With GW (G₀W₀@r2SCAN), we obtain for KInI2 in P4/mmm (start: r²SCAN) a computed band gap of 2.95 eV. Calculations on VCuKSe3 in Cmcm, No. 63 with HSE06 hybrid DFT yield a computed band gap of 0.00 eV. Calculations on TiCsTe2 in R-3m, No. 166 (no spin) with r2SCAN meta-GGA yield a formation energy of -0.96 eV per atom. Calculations on MnUO4 in Cmmm with r2SCAN+U yield a density of 7.54 g/cm³ and an energy above competing phases of -19 meV/atom. In experiments on MnUO4 (Imma), the density is 7.54 g/cm³ (X-ray density). With r2SCAN+U+rVV10, we obtain for FeBa2O3Br in P4/nmm, No. 129 a computed least direct gap of 2.85 eV. Calculations on RaBaZrPoO6 in R3 with HSE06 hybrid DFT yield a volume of 16.0 Å³ per atom. With r2SCAN meta-GGA, we obtain for YCa2H7 in Imm2, No. 44 a net magnetic moment of 0.00 μB per atom. With r2SCAN+rVV10, we obtain for HoSeF in Pnma, No. 62 a density of 7.02 g/cm³ and an energy above competing phases of 2 meV/atom. With r2SCAN meta-GGA, we obtain for MoNi3Sr3Na9F24 in P1, No. 1 a formation energy of -3.05 eV per atom. Calculations on Cs2NaGaF6 in I-4 with r2SCAN meta-GGA yield a density of 4.26 g/cm³, an energy above competing phases of 138 meV/atom and a cohesive energy of 3.99 eV/atom. Calculations on BaRa2Br6 in P-62m, No. 189 with r2SCAN+rVV10 yield a formation energy of -2.53 eV per atom. With r2SCAN+rVV10, we obtain for I2O3 in Cmcm, No. 63 a volume of 19.3 Å³ per atom. Calculations on Sc2Ta3C5 in C2/m with GGA-PBE yield a density of 9.98 g/cm³, a cohesive energy of 7.90 eV/atom and a states at Fermi level of 0.20 per eV per atom. Calculations on Ni2ScSi5 in Cmmm, No. 65 with GGA-PBE yield a volume of 14.6 Å³ per atom. With r2SCAN meta-GGA, we obtain for AlTi2ScC4 in Immm, No. 71 a formation energy of -0.52 eV per atom. Calculations on monoclinic Mo2ZrO8 in C2/c, No. 15 with r2SCANh yield a net magnetic moment of 0.00 μB per atom.